Calculated properties

crystal; space group; case; functional; remark; result; measured
BaCoGaN₂; P1; -; DFT-r2SCAN; -; formation enthalpy -0.5 eV atom⁻¹; -
KTi(CN2)2; P-3m1; element: C, hole: whole; r2SCAN, with a whole hole; -; "position of the first maximum in the first derivative of the full-core-hole C K-edge XAS spectrum 286.4 eV; C K-edge first-peak energy with a full core hole 287.6 eV; C K-edge XANES first-peak cross section (full core hole) 7.557 Mb; position of the carbon K-edge absorption maximum in the full core-hole (FCH) approximation 287.6 eV"; -
Bi2FePdO6; Pc; -; r2SCAN+U+rVV10; -; "density ρ 8.74 g/cc; formation energy with respect to competing phases 34 meV/atom"; -
Sr₃Ca₃Ti₂Ge₄O₁₈(101) slab; P1; -; DFT-r2SCAN; -; E_surf 1.3 J/m²; -
Be₃Zn₃P₄; Pmm2; -; DFT-r2SCAN; -; average volume per atom 16 Å^3/atom; -
Na₅HfP₃; P2₁/c; -; DFT-HSE06; -; calculated E_g 1.8 eV; -
HgO; F-43m; -; r2SCAN+rVV10; -; calculated E_g 0.0 eV; HgO (Pnma): band gap 2.2 eV
Mn₃CoPd₂; P4/mmm; -; DFT-r2SCAN; -; "G 74 GPa; E 191 GPa"; -
ZrTiFe4; F-43m; -; the RPA on the volume (on r2SCAN's orbitals); -; RPA equilibrium volume 14.23 Å^3/atom; -
TeO3; C2/c; -; DFT-r2SCAN; -; clamped-ion permittivity ε_∞ computed with the r2SCAN functional 4.68; -
Sc4Zr5S9; P-6m2; -; the RPA on a reaction (on r2SCAN's orbitals, with some energies from r2SCAN+rVV10); from its rivals; mean discharge potential against lithium with a lower cut-off of 0.05 V from the random-phase approximation (RPA) 0.39 V; -
Ga₃Te₄I; C2; -; r2SCAN+rVV10; -; average volume per atom 33 Å^3/atom; -